First-principles data

amorphous InGaZnO4 (a-InGaZnO4), Zn atom (bonded to 5 O; to 4 O without the defect; 2.74 Å from the defect) at interstitial H (charge -1; as a hydroxyl; nearest metals Ga at 2.5 Å, Zn at 2.7 Å, In at 3.0 Å, In at 3.2 Å and Zn at 3.6 Å)
functional: HSE06 on r²SCAN geometries
remark: such values missed their lab check; a learned potential made the glass; metals trap two of the electrons, and in HSE06 such forms are almost never as stable as charge +1; includes a lasting rearrangement of the glass
quadrupole coupling C_Q of ⁶⁷Zn: 20.1 MHz

amorphous In-Ga-Zn oxide (In:Ga:Zn = 1:1:4), Zn atom (bonded to 4 O at 1.92 to 2.03 Å), defect-free, quenched sample 3
functional: LAK on r²SCAN geometries
remark: such values missed their lab check; a learned potential made the glass
quadrupole coupling C_Q of ⁶⁷Zn: -18.5 MHz

amorphous In-Zn oxide (In:Zn = 1:1), Zn atom (bonded to 4 O; 3.43 Å from the defect) at an O vacancy (charge 0; the missing O was bonded to 3 In and 1 Zn; nearest metals Zn at 1.8 Å, In at 2.0 Å, In at 2.5 Å, In at 2.7 Å and Zn at 2.8 Å)
functional: HSE06 on r²SCAN geometries
remark: such values missed their lab check; a learned potential made the glass
quadrupole coupling C_Q of ⁶⁷Zn: -28.9 MHz

amorphous mixed oxide of indium, gallium and zinc in the atomic proportions 5:1:6, Zn atom (bonded to 4 O; 3.32 Å from the defect) at an O vacancy holding one H (charge -1; as H on metal; the missing O was bonded to 1 In and 3 Zn; nearest metals Zn at 1.6 Å, Zn at 1.8 Å, In at 2.0 Å, Zn at 2.2 Å and Zn at 3.1 Å)
functional: HSE06 on r²SCAN geometries
remark: such values missed their lab check; a learned potential made the glass; it may ionize in a larger cell; metals trap two of the electrons, and in HSE06 such forms are almost never as stable as charge +1
quadrupole coupling C_Q of ⁶⁷Zn: 25.6 MHz